Calculated properties

crystal & symmetry & case & theory & remark & result \\
\hline
amorphous indium zinc oxide with an atomic In:Zn ratio of 1:3 & - & O atom (bonded to 1 In and 3 Zn; to 2 In and 2 Zn without the defect; 2.64 Å from the defect) at an O vacancy (charge 0; the missing O was bonded to 4 Zn; nearest metals Zn at 1.2 Å, Zn at 1.5 Å, Zn at 2.6 Å, Zn at 3.0 Å and Zn at 3.0 Å) & LAK on r2SCAN geometries & such values missed their lab check; a learned potential made the glass; it may ionize in a larger cell; includes a lasting rearrangement of the glass & quadrupole coupling C_Q of ¹⁷O -2.12 MHz \\
ZrSiO$_{4}$ & I4$_{1}$/amd, no. 141 & complex of the H interstitial and an O vacancy, charge -2, spin 1/2, about C1 symmetry, nucleus: O with 1 Si at 1.72 Å and 2 Zr at 2.11 to 2.23 Å, 3.81 Å from the atom with the most spin & r2SCAN on HSE06 geometries & in a test radical the isotropic part was over 25% off the all-electron value & isotropic ¹⁷O hyperfine coupling a -19.3 MHz; axial ¹⁷O hyperfine coupling b (A∥ = a + 2b) -1.99 MHz \\
Ni$_{3}$Sn$_{4}$ & C2/m, no. 12 & single-crystalline, (100) top surface, I ∥ [010], specularity parameter p = 0 at all surfaces & r2SCAN + a Boltzmann size-effect model & not checked against measurements; its bulk resistivity comes from a calculation that missed its lab check & thin-film resistivity at 295 K (5 nm thick) 18.3 μΩ cm; thin-film resistivity at 295 K (10 nm thick) 13.8 μΩ cm; thin-film resistivity at 295 K (20 nm thick) 11.5 μΩ cm \\
adsorbate-free Ru(0001) & - & band of the antisymmetric Ti-N stretch of N bonded to two C, Ru and Ti (mixed with the skeletal bend at N bonded to two C, Ru and Ti; one mode per cell) at the reacting site after the step Ti(NMe2)4 → Ti(NMe2)3* + NMe2*, computational cell 1.0 nm² in area & GGA-PBEsol & the product may have lower forms & mean length of the stretching bonds 2.036 Å \\